DFT results

- TiSn4Se10 in P-3m1, trigonal, H_i^0, pure-element reservoirs, 45-atom supercell: PET-OMat-S (machine-learned potential) (remark: doubtful: it includes the strain energy of another functional's geometry) ΔEf 0.59 eV
- Au2Cu2Sn in P4/mbm: r2SCAN meta-GGA lattice parameter a 6.950 Å, unit cell dimension c 3.398 Å
- Zr6Co4AgAu in I4/mmm, tetragonal: TM (remark: doubtful: the cells may be in different spin or electronic states, so their differences needn't come from the stated change) DOS near EF (about ±0.4 eV) 1.144 states/eV per atom
- CaZn2GaAl in Imm2, orthorhombic, (100) facet, 6.1 Å thick: r2SCAN meta-GGA DOS near EF (about ±0.2 eV) 0.524 states/eV per atom
- Pb2SnS3, (100)-oriented film, parent-cubic {110} orientation, thickness of about 8 Å, with replacement of the outermost lead by cadmium: HISS+SOC electron affinity χ 3.90 eV
- Mg2Ga2Al3 in C2/m, monoclinic: r2SCAN meta-GGA DOS near EF (about ±0.4 eV) 0.281 states/eV per atom
- InGeGaTe3 in P3m1, trigonal, (11-20) facet, 6.3 Å thick: HSE06 hybrid DFT (remark: doubtful: this k-mesh is coarse for a metal) ionisation energy 4.52 eV
- La2Pd3AgGe4 in P-4m2, tetragonal: GGA-PBEsol DOS near EF (about ±0.4 eV) 0.487 states/eV per atom
- Cs2BaCd2Se4 in C2/m, monoclinic: evGW0@r2SCAN calculated largest energy gap near the Fermi level 2.855 eV, calculated energy separation between the highest filled and lowest empty states 2.855 eV
- BaSr3Sb2O in I4mm: HSE06 hybrid DFT calculated electronic band gap 1.40 eV
- Ru7Rh2Ni in P3m1, trigonal, Co_Ru (site 5 of 7), Co doping level: 14.3%: r2SCAN meta-GGA DOS near EF (about ±0.4 eV) 0.977 states/eV per atom, spin polarization near EF -12.69 %, total spin magnetic moment of the cell 3.613 Bohr magnetons, largest single-site spin moment (m_max) 2.012 Bohr magnetons
- Ca3Ir4Sn4 in I-43m, cubic: HSE06 hybrid DFT (remark: doubtful: it includes the strain energy of another functional's geometry) heat of formation -0.57 eV per atom